First-principles data

We ran DFT-PBEsol on interstitial Ga in theta-Al2O3 (C2/m) (in the lowest form on its migration path) (remark: a rival form or path lies close; not checked against measurements) and found that its minimum eigenvalue of the elastic dipole tensor P(q = +3), electron chemical potential at the VBM (positive for a defect that expands the host) is 8.0 eV, its intermediate principal value of the force dipole tensor (elastic dipole, positive for dilation of the crystal) in the +3 charge state, EF at the valence band top is 19.1 eV and its elastic dipole tensor, max. principal value (q = +3, EF at VBM, > 0 for expansion) is 24.4 eV.
We ran DFT-r2SCAN on the N-Ba pair (N_O–Ba_Hf) in monoclinic hafnium oxide (P21/c) (most favourable atomic arrangement for each defect charge) (remark: not checked against measurements) and found that its minimum eigenvalue of the elastic dipole tensor P(q = +3), electron chemical potential at the VBM (positive for a defect that expands the host) is 12.7 eV, its intermediate principal value of the force dipole tensor (elastic dipole, positive for dilation of the crystal) in the +3 charge state, EF at the valence band top is 24.3 eV and its elastic dipole tensor, max. principal value (q = +3, EF at VBM, > 0 for expansion) is 37.2 eV.
When the vacancy-Nb pair (V_O–Nb_Zr) in monoclinic zirconia (most favourable atomic arrangement for each defect charge) is calculated with DFT-HSE06 (remark: the supercell may bias an open shell's anisotropy; not checked against measurements), the lowest eigenvalue of the elastic dipole tensor in charge state 0 (positive for lattice expansion) is -6.1 eV, the median of the three elastic dipole tensor eigenvalues for the defect with charge 0 (positive when the crystal tends to expand) is -3.7 eV and the highest principal component of the elastic dipole tensor, P_max (charge state 0, positive for expansion of the host) is -2.9 eV.
We ran DD-r²SCAN on Ni on Ga's site in zinc-blende GaAs (F-43m) (in its lowest form at each charge) and found that its minimum eigenvalue of the elastic dipole tensor P(q = -2), electron chemical potential at the VBM (positive for a defect that expands the host) is -4.6 eV, its intermediate principal value of the force dipole tensor (elastic dipole, positive for dilation of the crystal) in the -2 charge state, EF at the valence band top is -1.0 eV and its elastic dipole tensor, max. principal value (q = -2, EF at VBM, > 0 for expansion) is -1.0 eV.